PET-OMAD-S (machine-learned potential) run on BaZnSb2 (P4/nmm) finished: formation energy = -0.61 eV/atom